According to PBE+D3, a 2D sheet of BiSbTe₃ [No. 10] (2 layers thick) has an electron affinity χ of 4.15 eV.
According to hybrid DFT (HSE06), ferroelectric lithium niobate has a calculated largest spacing between adjacent energy levels near the Fermi level of 4.882 eV and a calculated HOMO-LUMO gap of 4.882 eV. Experiment gives it an optical gap of 3.79 eV.
At the vdW-DF-C09 level, Li on the Mg site (Li_Mg) in MgSiO₃ (magnesium metasilicate) [No. 2] (1 out of 6) shows a net μ_spin per cell of 0.995 μ_B and a largest atomic spin magnetic moment of 0.181 μ_B.
According to PBE+D3(BJ), a (001) slab of RbSO₂F (rubidium fluorosulfite) [No. 11] (20.4 Å thick film) has an E_vac − E_VBM of 6.28 eV.
At the DFT (PBEsol) level, a 2D sheet of Ge₃H (outermost H replaced by Br) shows an E_vac − E_VBM of 5.40 eV.
According to DFT (LDA), a neutral Ni vacancy (site 2 of 2) in MgNi4S8 [R-3m] (26-atom cell) has a mean density of states in a window of roughly ±0.4 eV centred on E_F of 0.537 states/eV per atom.
According to PET-MAD-S 1.6 (machine-learned potential), the β-germanium nitride (0001) surface [No. 176] (6.2 Å thick film) has a specific surface energy of 2.18 J/m^2.
According to PET-OMAD-S (machine-learned potential), the (100) surface of HfO2 [Pca21] (7.9 Å film) (remark: doubtful: the cells may differ in a second way, such as a distortion that only some of them made, so their differences needn't come from the stated change) has a specific surface energy of 1.43 J/m^2.
According to DFT (PBE), a neutral C interstitial in BaB6 [R-3m] (under +3% of biaxial strain in the (111) plane, 28-atom cell, Ba-rich) (remark: doubtful: it includes the strain energy of another functional's geometry) has an E_form of 3.56 eV.
According to DFT (PBE), Re on the Ru site (Re_Ru) in RuAl₂ [No. 70] (1 out of 8) has a unit-cell edge length a of 4.725 Å, a unit cell dimension b of 8.068 Å, a c-axis length of 8.892 Å, an average nearest-neighbor distance at the 10-coordinate dopant site of 2.662 Å and a volume change per atom of 0.570 %.
According to DFT (PBE), the CoCu₂ (001) surface [No. 139] (22.5 Å thick film) has a specific surface energy of 1.49 J/m^2.
At the DFT (PBEsol) level, the PdNiSi (010) surface [No. 38] (11.2 Å thick film) shows a specific surface energy of 1.78 J/m^2.
According to DFT (PBEsol), ordered Hf₀.₂₅Ti₀.₇₅O₂ [No. 21] has a heat of formation of -3.27 eV atom⁻¹.
According to DFT (PBEsol), the (11-20) surface of Pb4S3Se [R-3m] (4.2 Å film) has a mean nearest-neighbor separation of 2.709 Å, a distance between the top and bottom atomic planes of the slab of 2.046 Å and a minimum distance between any two atoms of 2.690 Å.
According to DFT (PBE), HfGeSi₂O₈ [No. 47] has a hole effective mass (harmonic mean over directions) of 1.766 mₑ, a shear modulus (VRH average) of 130.2 GPa, a Young's modulus E in the Hill approximation of 327.6 GPa, a highest Γ-point phonon frequency of the simulation cell of 913.0 1/cm, a Poisson's ratio from the Hill-averaged bulk and shear moduli of 0.258 and a longitudinal wave velocity of the polycrystalline aggregate of 8.048 km/s.
According to MACE-MPA-0 (machine-learned potential), Rb₂Cu₂Ti₂PN₃ [No. 42] has a highest Γ-point phonon frequency of the simulation cell of 628.2 1/cm.